Simulation summary

Formula & Case & Method & Remark & Number of severed backbonds in the slab cell \\
\hline
iridium (111) surface, bare before adsorption, with 5.2 × 10¹⁴ I atoms/cm² adsorbed & 0.76 nm² slab cell & r²SCAN+rVV10 & - & 0.0 \\
aminated monoclinic HfO$_{2}$(001) (3.8 bridging NH$_{2}$/nm², 3.8 bridging OH/nm²) after adsorption of 3.8 HCl/nm² & 1.05 nm² slab cell & r²SCAN+rVV10 & a rebuilt layer, which a real surface needn't reach; the starting surface has a lower form & 4 \\
rearranged variant of OH/a-Al$_{2}$O$_{3}$ after 1.8 F-for-OH substitutions per nm² & 1.11 nm² slab cell & r²SCAN+rVV10 & one patch of a glass that a learned potential made & 0.0 \\